DFT results

According to DFT-LDA, HfO₈TiZr₂ (Cmmm) (remark: doubtful: it includes the strain energy of another functional's geometry) has a formation energy from the elements of -3.65 eV/atom. At the r²SCAN+D3(BJ) level, WMoS2Se2 (P3m1) (-1.5% biaxial strain in the (0001) plane) shows a strain energy per atom of 7.379 meV per atom and an average in-plane stress (σ_xx + σ_yy)/2 (tensile > 0) of -4.221 GPa. According to GGA-PBE, NaS₄ScY₂ (C2/m) (uniaxial [010] strain of -1.5%) (remark: doubtful: the average over energy may be far from the value at the Fermi level itself, and can even change the other way) has a N(E) within ~0.2 eV of E_F of 0.355 states/eV per atom. According to r²SCAN+rVV10, Cl₈Cs₄HgZn (Pm) has a calculated energy band gap of 3.50 eV.